DFT (r2SCAN) run on La3ThZn2 (Fmm2, #42) finished: La–neighbour distance averaged over the 15 closest atoms = 3.680 Å